Computed values

4H-SiC (space group P6₃mc), pair made of N at an interstitial site and a Cl atom occupying a C lattice site, 4H polytype, charge -1, spin 1/2, on the hexagonal site of C, about Cs symmetry / r²SCAN on HSE06 geometries / sum of C atomic spin populations 0.37 electrons / sum of Cl atomic spin populations 0.01 electrons / sum of N atomic spin populations 0.00 electrons / sum of Si atomic spin populations 0.61 electrons
Ru on N's site in free-standing monolayer h-BN / HSE06 (remark: depends on the cell's size; a hybrid suits the metal reservoir poorly; not checked against measurements) / formation energy when neutral (from hcp Ru and N2 gas) 7.70 eV
amorphous In-Ga-Zn oxide (In:Ga:Zn = 1:1:2), 90 O atoms, defect-free, quenched sample 8 / r2SCAN (remark: not checked against measurements; a learned potential made the glass) / mean initial-state 1s binding energy of the 5 O atoms bound to 4 Zn minus that of all O atoms -0.03 eV
zinc-blende GaAs, pair made of an As vacancy and a Te atom occupying an As lattice site, net spin 0 μB at charge +2 and 1 μB at charge +1 / HISS (remark: one charge is never the lowest (negative U); such barriers missed their lab check, and real ones can be far lower) / classical hole-capture energy barrier from the crossing of the configuration-coordinate curves, initial charge +1 0.14 eV / Marcus barrier height for hole trapping at the defect with charge +1 0.08 eV
amorphous In-Zn-O with In:Zn = 2:1, O atom (bonded to 4 In; 3.21 Å from the defect) at an O vacancy holding one H (charge +1; as H on metal; the missing O was bonded to 2 In and 1 Zn; nearest metals Zn at 1.8 Å, In at 2.1 Å, In at 2.6 Å, In at 3.7 Å and Zn at 3.8 Å) / HSE06 on r²SCAN geometries (remark: such values missed their lab check; a learned potential made the glass; includes a lasting rearrangement of the glass) / C_Q(¹⁷O) -2.89 MHz
substitutional In at the Mo site 0.1 Å below the Mo/Si-terminated (110) surface of tetragonal MoSi₂, In relaxes off the site / RPBE on rescaled rev-vdW-DF2 geometries (remark: the same calculation in rev-vdW-DF2 missed its lab check on pure metals) / ΔE for host + InH₃(g) → host with In in place of one Mo + 3/2 H₂(g) + Mo(s) -0.25 eV / E_seg (vs. equivalent site 4.6 Å deep, negative when this site is preferred) -3.66 eV
tin interstitial in amorphous ZrO₂, mean over cells' lowest sites / PBEsol on r²SCAN geometries (remark: not checked against measurements; a learned potential made the glass) / (4+/2+) charge transition level above the VBM 1.85 eV / (2+/0) charge transition level above the VBM 2.93 eV
amorphous indium aluminum zinc oxide (In:Al:Zn = 3:1:2 in atomic ratio) with interstitial hydrogen, mean over sites / DD-PBE0 (remark: a learned potential made the glass; leaves out levels buried in the valence band, so may be too shallow) / occupied Kohn-Sham level of H relative to the CBM, charge state -1 -2.81 eV
hydroxylated (001) face of anatase-phase TiO₂ bearing 4.7 terminal OH groups per square nanometer, O atom (in C11H19O2Ti; bonded to H and Ti, and to Ti of the surface) of the adsorbed product of the step O-Ti(C5Me5)(OMe)2* + H2O → O-Ti(C5Me5)(OH)(OMe)* + MeOH (earlier: Ti(C5Me5)(OMe)3 binds at O-H and loses OMe as MeOH), coverage 0.78 per nm² / r²SCAN on r²SCAN+rVV10 geometries (remark: the real surface's full reconstruction is left out; the product may have lower forms) / Q_Bader of O (ground state) -1.27 e / O Bader charge (core-hole state, incl. hole charge) -0.81 e / increase in the adsorbate's Bader electron population with the core hole (an overestimate of the charge transfer) 0.22
Mg-substituted BAs (F-43m, B-site dopant fraction 3.12%, dopant concentration 1.1×10²¹ cm⁻³), periodic array of neutral dopants, at the undoped r2SCAN lattice, no spin-orbit coupling / r2SCAN (remark: the same calculation in HSE06 missed its lab check) / calculated Δ(EC − EV) of the pristine host with the same density p of jellium-compensated holes 0.019 eV / optical mass of the pristine host at the same hole density with compensating jellium 0.348 m_e / unscreened plasma energy of the pristine host with as many holes and a uniform compensating background charge 2.13 eV
surface-bound F atom on the Al-terminated NiAl(100) slab, the most weakly bound atom of an adsorbed layer of 4.5 F atoms/nm² (3 per cell), with the others left on the surface, most stable site / rev-vdW-DF2 (remark: metastable, as a structure with another adatom moved lies lower) / max. host atom displacement (combined effect of all F in the cell) 0.17 Å / elastic energy stored in the cell's host lattice by all its fluorine atoms 0.18 eV
diamond-cubic Ge, divacancy, in its lowest form at each charge / HSEsol (remark: the spin is unsure) / Ω_rel at q = 0 -29.6 Å3 / slope of the defect formation energy versus biaxial strain in the (001) plane (tensile positive) for charge state 0 182 meV/% / strain sensitivity of the defect formation energy under [110] uniaxial tensile stress, signed minimum over orientations (q = 0) 27 meV/% / strain derivative of the defect formation energy for uniaxial stress along [110] (tensile strain positive), charge state 0, maximum over defect orientations 150 meV/%
MgO (space group Fm3̄m), Sc atom occupying a Mg lattice site, charge 0, spin 1/2, about D4h symmetry, nucleus: O with 5 Mg at 2.08 to 2.13 Å and 1 Sc at 2.14 Å, 2.14 Å from the atom with the most spin, mean of 2 alike / r²SCAN on HSE06 geometries (remark: a mean over unlike nuclei or directions; another electronic state than HSE06's; not a gapped ground state in this method) / oxygen-17 quadrupole coupling constant (QCC) 0.61 MHz / net spin within the atom's Voronoi cell 0.036 electrons
alpha-Bi₂Te₃, Ca atom occupying a Bi lattice site / DD-RSH-CAM (remark: this method missed its lab check) / highest stable defect charge state 0.00 e / lowest thermodynamically stable charge state -1 e
intermediate local minimum on the PES of the gas-phase insertion HfCl₄ + SiHCl → Hf(SiHCl₂)Cl₃, singlet, with both the old and the new bonds, off the path / ωB97X-D3(BJ) / entropy change from the isolated reactants at 298 K and 1 bar -166.7 J/(mol K) / internuclear distance R(Hf–H) of the additional bond between the two reactant fragments 2.12 Å / bond order (Mayer) of the additional Hf···H bonding interaction between the reactants 0.25 / internuclear distance R(Hf–Cl) of the additional bond between the two reactant fragments 2.62 Å / bond order (Mayer) of the additional Hf···Cl bonding interaction between the reactants 0.44 / net Hirshfeld charge on the first reactant moiety -0.09 e
As₂Se₃ glass, one H2 molecule, at one cell's bottleneck, centred 1.52 Å from the nearest atom of the undisturbed glass, closest contact H to Se 2.63 Å, at the transition state / r²SCAN+rVV10 (remark: a learned potential made the glass) / total Bader charge of the molecule -0.04 e / intramolecular bond length 0.751 Å / maximum atomic displacement of the glass 1.53 Å / strain energy stored in the glass 0.26 eV